At the ωB97M-V//ωB97X-D3(BJ) level, the gas-phase dissociation SiCl3(Me-amd)⁻ → SiCl2(Me-amd)⁻ (rearranged) + Cl (Me-amd: N,N'-dimethylacetamidinato) (remark: not checked against measurements) shows a dissociation energy at 0 K of 2.74 eV.